Within the study of adsorption in HSE06+D4 (starting from r2SCAN's structures), the (0001) surface of InHf3N2 (P63/mmc) is found to have a HSE06+D4 adsorption energy of nitrogen of -3.60 eV.
Within the study of adsorption in HSE06+D4 (starting from r2SCAN's structures), the (001) surface plane of ZrSiS (zirconium silicon sulfide) (P4/nmm) (slab: large) is found to have a HSE06+D4 adsorption energy of nitrogen of 1.59 eV.
Within the study of adsorption in HSE06+D4 (starting from r2SCAN's structures), SrIrIn2(010) (Cmcm) (slab: large) is found to have a HSE06+D4 adsorption energy of nitrogen of 0.74 eV, a HSE06+D4 adsorption energy of oxygen of -0.71 eV and a nitrogen adsorption energy minus oxygen adsorption energy using HSE06 with the D4 dispersion correction of 1.45 eV.
Nb5W3(001) (Cmmm) was studied in the study of adsorption in HSE06+D4 (starting from r2SCAN's structures) (remark: on one of two sides that nearly tie), where its HSE06+D4 adsorption energy of nitrogen equals -2.17 eV, its HSE06+D4 adsorption energy of oxygen equals -2.44 eV and its nitrogen adsorption energy minus oxygen adsorption energy using HSE06 with the D4 dispersion correction equals 0.276 eV.
Within the study of adsorption in HSE06+D4 (starting from r2SCAN's structures), Th2Ni5Rh5(011) (Pmmm) is found to have a HSE06+D4 adsorption energy of nitrogen of -0.60 eV, a HSE06+D4 adsorption energy of oxygen of -1.68 eV and a nitrogen adsorption energy minus oxygen adsorption energy using HSE06 with the D4 dispersion correction of 1.087 eV.